DFT results

Calculations on the reaction O-H* + Ru(EtCp)2 → O-Ru(EtCp)* + EtCpH (Ru(EtCp)2 = bis(ethylcyclopentadienyl)ruthenium) at a full inhibitor layer of butyltrihydroxysilane (bound by Si(nBu)(OH)3 → SiC4H11O3* + H*; 2.8 per nm²) on methylated amorphous SiO2 (a model of SiOCH), with 2.8 Si-CH3 and 1.4 OH per nm² (1.45 nm² cell, gas at 10 Pa) with transition-state theory on HSE06-D3(BJ)//r2SCAN+rVV10 (remark: not checked against measurements; a higher saddle may lie on the way; a lower path may exist; one patch of a glass that a learned potential made; the slab may have a lower form; with estimated vibrations) yield a lg(k/s⁻¹) for the reaction starting from the adsorbed state, 250 °C of -27.5.
With transition-state theory on optB88-vdW//r2SCAN+rVV10, we obtain for the reaction Ru(EtCp)2 → Ru(EtCp)* + EtCp* (Ru(EtCp)2 = bis(ethylcyclopentadienyl)ruthenium) at a full inhibitor layer of acetic acid (bound by AcOH → C2H3O2* + ½ H2; 7.4 per nm²) on bare W(110) surface (lateral cell area 1.48 nm², under 10 Pa of gas) (remark: not checked against measurements; a surface atom is drawn up, over an unknown barrier; from a constrained structure, not a true saddle; its electronic state is in doubt; the inhibitors move aside, over an unknown barrier; with estimated vibrations) a lg(k/s⁻¹) for the reaction starting from the adsorbed state, 250 °C of -81.2.
Calculations on the reaction N-H* + Ru(cymene)(chd) → N-Ru(cymene)(chd·H)* (Ru(cymene)(chd) = (1,3-cyclohexadiene)(p-cymene)ruthenium) at a full inhibitor layer of acetylacetone (enol) (bound by Hacac + NH2* → C5H7O2* + NH3; 3.4 per nm²), less one molecule per cell, on amorphous Si3N4 with 4.3 NH2 and 4.3 NH per nm² (1.16 nm² cell, gas at 10 Pa) with transition-state theory on optB88-vdW//r2SCAN+rVV10 (remark: not checked against measurements; a higher saddle may lie on the way; a spectator ligand has slipped on or left its metal; crowded by its periodic images; from a constrained structure, not a true saddle; its edge-sharing tetrahedra may be unusually reactive; one patch of a glass that a learned potential made; the slab has a lower form; with estimated vibrations) yield a lg(k/s⁻¹) for the reaction starting from the adsorbed state, 250 °C of -30.7.
With transition-state theory on ωB97M-V//r2SCAN+rVV10, we obtain for the reaction O-H* + HfCl4 → O-HfCl3* + HCl at a full inhibitor layer of benzenethiol (bound by PhSH + OH* → C6H5S* + H2O; 4.2 per nm²) on amorphous HfO2 film surface with an areal OH density of 6.7/nm² (lateral cell area 1.19 nm², under 10 Pa of gas) (remark: not checked against measurements; from a constrained structure, not a true saddle; one patch of a glass that a learned potential made; other bonds change too; with estimated vibrations) a lg(k/s⁻¹) for the reaction starting from the adsorbed state, 250 °C of -5.4.
Calculations on the reaction Ti(NMe2)4 → Ti(NMe2)3* + NMe2* (Ti(NMe2)4 = tetrakis(dimethylamido)titanium) at a full inhibitor layer of (dimethylamino)trimethylsilane (bound by SiMe3(NMe2) → SiC5H14N* + ½ H2; 1.9 per nm²) on bare Ru(0001) (1.57 nm² cell, gas at 10 Pa) with transition-state theory on rev-vdW-DF2//r2SCAN+rVV10 (remark: not checked against measurements; from a constrained structure, not a true saddle; the inhibitors move aside, over an unknown barrier; the top may be a constrained point on the way into the layer; with estimated vibrations) yield a lg(k/s⁻¹) for the reaction starting from the adsorbed state, 250 °C of -1.7.
With transition-state theory on HSE06-D3(BJ)//r2SCAN+rVV10, we obtain for the reaction PCl3 → PCl2* + Cl* on amorphous Al2O3 film surface with an areal OH density of 7.2/nm² (lateral cell area 1.11 nm², under 10 Pa of gas) (remark: r2SCAN+rVV10 missed its lab check on sticking probabilities; a lower path may exist; includes a surface proton's move; one patch of a glass that a learned potential made; the slab has a lower form; with estimated vibrations) a lg(k/s⁻¹) for the reaction starting from the adsorbed state, 250 °C of 0.0.